* amorphous In-Ga-Zn oxide (In:Ga:Zn = 5:1:6), Zn atom (bonded to 4 O; 3.68 Å from the defect) at an O vacancy (charge 0; the missing O was bonded to 4 Zn; nearest metals Zn at 1.6 Å, Zn at 1.6 Å, Zn at 1.7 Å, Zn at 2.1 Å and Ga at 3.5 Å): r2SCAN meta-GGA (remark: not checked against measurements; a learned potential made the glass; with the core hole its sign may differ) initial-state zinc 1s core-electron binding energy minus its mean value in the film without defects 0.02 eV, ΔEB(Zn 1s, initial state) with respect to the same site in the defect-free cell -0.17 eV